| formula | symmetry | case | functional | remark | result |
|---|---|---|---|---|---|
| CaLaPTe | R3m | neutral La vacancy, 28-atom cell | DD-r²SCANH | doubtful: the k-mesh, or the interpolation on it, may be too coarse | net magnetic moment of the simulation cell (spin only) 3 μ_B |
| cotunnite-type MnF2 | Pnma | (010) surface, 10.5 Å film | r²SCAN | not the ground state | CBM depth below vacuum 3.33 eV |
| rhombohedral Sb$_{2}$Te$_{3}$ | R$\bar{3}$m, no. 166 | selenium on the antimony site, 1-in-14 replacement | rVV10 | - | energy of substitution 1.10 eV |
| Rb$_{2}$SrZn$_{2}$SeS$_{3}$ | Cm, no. 8 | - | r²SCAN | doubtful | hole effective mass (harmonic mean over directions) 1.025 mₑ |
| Hf$_{3}$PtS$_{8}$ | - | neutral sulfur-site vacancy (site 1 of 4) in a sheet, calculated in a cell of 36 atoms | vdW-DF2 | - | calculated max. energy gap near E$_{F}$ 0.511 eV; calculated ε(lowest unoccupied) − ε(highest occupied) 0.511 eV |
| CaIrFeGe$_{2}$ | I$\bar{4}$m2, no. 119 | (100) facet, film 6.1 angstroms in thickness | PBEsol+DMFT | - | highest long-lived on-site d-electron moment in the paramagnetic (PM) phase 2.006 μ_B; largest instantaneous d-shell magnetic moment 2.352 μ_B |
| Hf$_{2}$Mn$_{3}$Fe | R$\bar{3}$m, no. 166 | nickel on the manganese site, 1-in-12 replacement | HSE | doubtful: it includes the strain energy of another functional's geometry | energy of substitution -2.09 eV |
| Mg2Pd3Sn3 | P63/mcm | (11-20) surface, 7.9 Å film | BLYP | doubtful | electronic density of states near the Fermi level (within about 0.2 eV) 0.536 states/eV per atom |